DFT results

| crystal | symmetry | case | method | remark | result |
|---|---|---|---|---|---|
| C3Ga3Sc | No. 187 | - | LDA | - | average DOS within approximately ±0.2 eV of the Fermi level 0.572 states/eV per atom |
| (010)-oriented CNNb4 surface | No. 11 | 7.8 Å thick film | r2SCAN | - | average DOS within approximately ±0.2 eV of the Fermi level 0.721 states/eV per atom |
| (111)-oriented Cu surface | - | 6.2 Å thick film | r2SCAN | doubtful | average DOS within approximately ±0.2 eV of the Fermi level 0.333 states/eV per atom |
| CsCuCl2Br | Cmcm | (100) surface, 10.8 Å film | PBE | - | average DOS within approximately ±0.2 eV of the Fermi level 0.802 states/eV per atom; spin polarisation in the vicinity of the Fermi level -41.14 %; highest spin moment of any atom 0.450 μB |